{"compound": "BSeCl", "space_group": "Amm2", "system": "+2% uniaxial strain along [010], other dimensions held", "method": "rVV10", "remark": "without LO-TO splitting", "highest optical phonon frequency at Γ [1/cm]": 945}
{"compound": "LiNi₇", "space_group": "Fm3̄m, no. 225", "system": "lattice fixed to that of PtNi₇", "method": "r²SCAN", "remark": "without LO-TO splitting", "highest optical phonon frequency at Γ [1/cm]": 437}
{"compound": "HfMoSi₂C₄", "space_group": "P3m1, no. 156", "system": "+2% biaxial strain parallel to (0001), zero out-of-plane strain", "method": "r²SCAN", "remark": "without LO-TO splitting", "highest optical phonon frequency at Γ [1/cm]": 862}
{"compound": "Hf₅BN₄", "space_group": "I4/m, no. 87", "system": "under 6 GPa", "method": "GGA-PBEsol", "remark": "without LO-TO splitting", "highest optical phonon frequency at Γ [1/cm]": 698}